{"compound": "TiMn4Al3", "space_group": "P4/mmm, tetragonal", "method": "DFT-r2SCAN", "slope of ln(magnetic moment) vs. ln(volume)": 1.09, "bulk modulus [GPa]": 90.5}
{"compound": "BaNiIr2", "space_group": "R3m, rhombohedral", "method": "DFT-r2SCAN", "slope of ln(magnetic moment) vs. ln(volume)": 1.31, "bulk modulus [GPa]": 92.7}
{"compound": "ZrFe4Pt", "space_group": "F-43m, cubic", "method": "DFT-r2SCAN", "slope of ln(magnetic moment) vs. ln(volume)": 0.79, "bulk modulus [GPa]": 170}
{"compound": "Zr3MnAl3Si2", "space_group": "P-62m, hexagonal", "method": "DFT-r2SCAN", "slope of ln(magnetic moment) vs. ln(volume)": 1.98, "bulk modulus [GPa]": 127}
{"compound": "Ba4LaIn5", "space_group": "P4/mmm, tetragonal", "method": "DFT-r2SCAN", "slope of ln(magnetic moment) vs. ln(volume)": 4.83, "bulk modulus [GPa]": 27.4}
{"compound": "TaFeCoPt", "space_group": "Pmmm, orthorhombic", "method": "DFT-r2SCAN", "slope of ln(magnetic moment) vs. ln(volume)": 1.45, "bulk modulus [GPa]": 239}
{"compound": "YMn7O12", "space_group": "Im-3, cubic", "method": "r²SCAN+U", "slope of ln(magnetic moment) vs. ln(volume)": 0.30, "bulk modulus [GPa]": 201}
{"compound": "Sc4Co3Ir", "space_group": "Pmmm, orthorhombic", "method": "DFT-r2SCAN", "slope of ln(magnetic moment) vs. ln(volume)": 1.85, "bulk modulus [GPa]": 116}
{"compound": "ScZrNiZn", "space_group": "F-43m, cubic", "method": "DFT-r2SCAN", "slope of ln(magnetic moment) vs. ln(volume)": 5.59, "bulk modulus [GPa]": 112}
{"compound": "CoNiAl2", "space_group": "P4/mmm, tetragonal", "method": "DFT-r2SCAN", "slope of ln(magnetic moment) vs. ln(volume)": 1.91, "bulk modulus [GPa]": 177}
{"compound": "Ba2CuTeO6", "space_group": "P-1, triclinic", "method": "DFT-r2SCAN", "slope of ln(magnetic moment) vs. ln(volume)": 0.17, "bulk modulus [GPa]": 92.1}
{"compound": "Ti4SnSb", "space_group": "I4mm, tetragonal", "method": "DFT-r2SCAN", "slope of ln(magnetic moment) vs. ln(volume)": 3.06, "bulk modulus [GPa]": 109}
{"compound": "La2MnPd4As3", "space_group": "P-4m2", "method": "DFT-r2SCAN", "slope of ln(magnetic moment) vs. ln(volume)": 0.24, "bulk modulus [GPa]": 109}
{"compound": "Zr4CoP", "space_group": "P4/mcc, tetragonal", "method": "DFT-r2SCAN", "slope of ln(magnetic moment) vs. ln(volume)": 6.70, "bulk modulus [GPa]": 128}
{"compound": "Co3RhAl4", "space_group": "P4/mmm", "method": "DFT-r2SCAN", "slope of ln(magnetic moment) vs. ln(volume)": 2.93, "bulk modulus [GPa]": 191}
{"compound": "V3Fe3Al2", "space_group": "R3m, rhombohedral", "method": "DFT-r2SCAN", "slope of ln(magnetic moment) vs. ln(volume)": 4.41, "bulk modulus [GPa]": 180}